RPBE run on CoFe2Mn (110) (No. 99), t_film = 7.9 Å finished: workfunction = 4.6 eV
GGA-PBEsol run on TaNb (100) (No. 65), t_film = 6.5 Å finished: workfunction = 3.8 eV
GGA-PBEsol run on PdSr2O3 (001) (No. 71), t_film = 6.4 Å finished: ionization energy = 2.9 eV
PBEsol+D3(BJ) run on BiSbTe3 (No. 160), 2D form, thickness 1 layer (remark: doubtful: it includes the strain energy of another functional's geometry) finished: formation energy per atom = 0.0 eV/atom
WC run on orthorhombic FeB4 (010), t_film = 5.3 Å (remark: doubtful: it includes the strain energy of another functional's geometry) finished: surface energy = 4.0 J/m2
PBE+D3(BJ) run on MoTaSe4 (No. 8), 2D form, 2-layer stack finished: average DOS within approximately ±0.2 eV of the Fermi level = 0.595 states/eV per atom
B3LYP run on Al4TeSe2S (No. 156), Sn-on-Al substitution (site 4 of 4), 6.25% Sn-doped, at a (0001) biaxial strain of +0.75% (ordered structure's axes) finished: calculated largest gap near E_F = 1.016 eV, calculated highest occupied to lowest unoccupied eigenvalue gap = 0.000 eV
LDA run on ε-InSe finished: mean atomic volume = 28 Å³ per atom